Computed values

| formula | symmetry | method | remark | heat of formation [eV per atom] | expt. |
|---|---|---|---|---|---|
| BiSbS2Br2 | Pmn21 | PBE+D3(BJ) | - | -0.7 | - |
| spinel Ti₂LiO₄ | - | DFT (r2SCAN) | doubtful: it includes the strain energy of another functional's geometry | -3.1 | - |
| Sn₃AgIn₄Au₂ | Amm2, #38 | PET-OMAD-S (machine-learned potential) | - | 0.0 | - |
| KSbF6 | P42/mcm | DFT-PBEsol | - | -2.6 | - |
| MgLi₄ | C2/m, #12 | DFT (r2SCAN) | doubtful: it includes the strain energy of another functional's geometry | 0.0 | - |
| NbTi₂Hf₂C₄N | Imm2, #44 | DFT-PBE | doubtful: it includes the strain energy of another functional's geometry | -1.0 | - |
| NiPtCo₂ | Pmmm, #47 | SevenNet-0 (machine-learned potential) | - | 0.0 | - |
| Ag3Au3In2 | Pmm2 | PET-OMat-S (machine-learned potential) | doubtful: it relaxed to a cell whose proportions differ from the given one's by over 8% | 0.0 | - |
| CoScSi | Pnma, #62 | DFT-PBE | doubtful: it includes the strain energy of another functional's geometry | -0.8 | - |
| ordered TiSi₀.₅Ge₀.₅ | C2/m, #12 | DFT-PBEsol | - | -0.6 | - |
| ordered Li₃Sb₀.₅As₀.₅ | Amm2, #38 | DFT (r2SCAN) | - | -0.8 | - |
| SnCuAg₂ | Pmn2₁, #31 | DFT-PBEsol | - | 0.0 | - |
| Nb₂Ta₂PN₃ | C2, #5 | DFT-PBE | doubtful: it includes the strain energy of another functional's geometry | -1.0 | - |
| Mg₃PSb | Cmme, #67 | DFT-PBE | - | -0.3 | - |
| ThHfSi₂O₈ | I4̄m2, #119 | MACE-MPA-0 (machine-learned potential) | - | -3.4 | - |
| AgAlSeS | I212121 | DFT (LDA) | - | -0.7 | - |
| ordered Ta₀.₅Nb₀.₅C | P6̄m2, #187 | DFT-PBEsol | - | -0.4 | - |
| ordered Sn₀.₅Ge₀.₅O₂ | Pmmm, #47 | MACE-MPA-0 (machine-learned potential) | - | -1.7 | - |
| LaB₂O₄Cl | P1̄, #2 | AM05 | - | -2.7 | - |
| PdZnMg₂ | Fm3̄m, #225 | DFT-PBE | - | -0.4 | - |
| Sn2Si6C7Ge | P3m1 | DFT (LDA) | doubtful: it includes the strain energy of another functional's geometry | 0.3 | - |
| Nb₃S₄ | P6₃/m, #176 | DFT (LDA) | doubtful: it includes the strain energy of another functional's geometry | -1.3 | - |
| SnTiHf₂O₈ | Cm, #8 | DFT-PBEsol | - | -3.0 | - |
| 2H-WSSe | P63mc | rev-vdW-DF2 | doubtful: it includes the strain energy of another functional's geometry | -0.8 | - |
| InGaAl2P4 | P3m1 | SevenNet-0 (machine-learned potential) | - | -0.5 | - |
| NbMnAs₂ | P3̄m1, #164 | PW91 | doubtful: it includes the strain energy of another functional's geometry | -0.4 | - |
| TiSiC₂ | P6₃mc, #186 | MACE-MPA-0 (machine-learned potential) | - | -0.1 | - |
| Nb₂LiNaO₆ | R3, #146 | rSCAN | doubtful: it includes the strain energy of another functional's geometry | -2.8 | - |
| Sn₂Ni₃Ag₂ | C2/m, #12 | MACE-MPA-0 (machine-learned potential) | - | 0.0 | - |
| β-TiAl₂O₅ | - | DFT (r2SCAN) | - | -3.3 | formation enthalpy -2625.5 kJ/mol (298 K) |
| In4GaP5 | R3m | SevenNet-0+D3(BJ) (machine-learned potential) | - | -0.2 | - |
| rocksalt CaSe | Fm3̄m, #225 | DFT-PBE | - | -2.0 | formation enthalpy -368.4 kJ/mol |